Calculated properties

1. TaS2 (space group R-3m), -2.4% biaxial strain in the (0001) plane, other dimensions held: HSE06+D3(BJ) calculated bandgap energy 0.00 eV